DFT results

compound & space group & functional & result \\
\hline
MgRh3(SO4)6 & #146 & r2SCAN & plasma frequency ωp 0.35 eV; r.m.s. Fermi speed 0.40 ×10⁵ m/s; product of electrical resistivity ρ and carrier mean free path λ 178 ×10⁻¹⁶ Ω m²; smallest intraband plasma frequency 0.32 eV; maximum Drude plasma frequency 0.36 eV; resistivity–mean free path product along the best axis 166 ×10⁻¹⁶ Ω m² \\
SrMgPtAg & #160 & r2SCAN & real part of the dielectric function at 633 nm -8.6; ε2 at 633 nm 9.8 \\
La2O2(SeO3) & #7 & r2SCAN & mean Bader charge on lanthanum atoms 2.15 e; mean Bader charge on selenium atoms 2.03 e; mean Bader charge on oxygen atoms -1.27 e \\
BaSrAu4 & Immm & r2SCAN & density of states at the Fermi level with spin-orbit coupling 0.30 per eV per atom \\
RhGa2Ge & #63 & r2SCAN & closest Ga–Ga contact distance 2.47 Å; shortest Rh–Ge distance 2.51 Å \\
Ba2PdCuSb2 & #187 & r2SCAN+rVV10 & main component Vzz of the EFG tensor at Ba -4.75 ×10²¹ V/m²; EFG asymmetry (Ba) 0.00; magnitude of CQ(Ba) 27.1 MHz; highest Ba NQR frequency 13.5 MHz; main component Vzz of the EFG tensor at Pd 6.61 ×10²¹ V/m²; EFG asymmetry (Pd) 0.00 \\
Co6RhPt & #187 & r2SCAN & n(Co 3d) per atom summed over filled states 7.7; EF-referenced center of mass of the occupied Co 3d partial DOS -2.68 eV; n(Rh 4d) per atom summed over filled states 8.4; EF-referenced center of mass of the occupied Rh 4d partial DOS -2.84 eV; n(Pt 5d) per atom summed over filled states 9.0; EF-referenced center of mass of the occupied Pt 5d partial DOS -4.12 eV \\
MnAuGa & P-6m2 & r2SCAN & main component Vzz of the EFG tensor at Mn -1.00 ×10²¹ V/m²; EFG asymmetry (Mn) 0.00; magnitude of CQ(Mn) 7.99 MHz; highest Mn NQR frequency 2.40 MHz; main component Vzz of the EFG tensor at Ga 9.37 ×10²¹ V/m²; EFG asymmetry (Ga) 0.00 \\